Compound  Space group  Method  EPC constant λ
Li2PtGe  F-43m  linear response in PBEsol  0.54
LiLuTl6  Fm-3m  linear response in PBEsol  0.80